Simulation summary

Calculations on monoclinic BeCuGaSe3 [No. 8] with DFT-PBEsol yield a mean electron effective mass of 0.11 m_e.

Calculations on monoclinic CuI2Br [No. 11] with DFT-PBEsol yield a mean electron effective mass of 1.93 m_e.

With DFT (LDA), we obtain for an atomically thin sheet of monoclinic PdP2S6 [No. 5] (1 layer thick) a mean electron effective mass of 0.84 m_e.

Calculations on cubic Ti4CoIr3As4 [No. 215] with r2SCAN+rVV10 yield a mean electron effective mass of 0.61 m_e.